{"compound": "V segregant at the Ta-terminated Cu(111)/WC-type TaN(0001) coincidence interface", "system": "ground-state solute site, one solute per 0.66 nm² of interface, lattice-matched at 4:3 surface cells with a 30° twist, TaN strained by -0.6% and -0.6%", "method": "r²SCAN", "remark": "an idealized interface, with no sites tried inside the TaN", "minimum V-Cu distance from the solute [Å]": 2.41, "minimum V-Ta distance from the solute [Å]": 2.53, "QTAIM charge of the V solute [e]": 0.85, "μ_Hirshfeld(V solute) [Bohr magnetons]": 1.58, "V_Voronoi of the V solute [Å^3]": 13.0}